compound & system & theory & remark & result \\
\hline
low-cristobalite SiO2(101) carrying 4.9 single silanol (≡Si–OH) sites per nm² & etch step (*O)SiF(CH3)2 + HF(g) + H2O(g) → *OH + H2O(g) + SiF2(CH3)2(g) (HF breaking the last Si-O back bond, with H2O as the proton's relay), cell area 1.63 nm² & r2SCAN+rVV10 & not checked against measurements & simultaneous adsorption energy of both reactant molecules (below zero when bound) -1.41 eV; ΔE (separated reactants → separated products) -0.06 eV; ΔE (separated reactants → adsorbed products) -1.32 eV; energy required to desorb both gaseous products 1.25 eV \\
β-Si3N4(0001) with 6.0 NH2 and 6.0 NH per nm² & etch step (*N)2(*NH)SiF + HF(g) + H2O(g) → (*N)2SiF2···*NH2 + H2O(g) (HF adding across the Si-N back bond (to *NH), with H2O as the proton's relay), 1.50 nm² cell & r2SCAN+rVV10 & not checked against measurements & joint adsorption energy of both molecules prior to reaction, with negative values for bound states -1.44 eV; ΔE_rxn (separated reactants → separated products) 0.07 eV; ΔE_rxn (separated reactants → adsorbed products, before desorption) -0.57 eV; reaction energy of the product desorption step 0.64 eV \\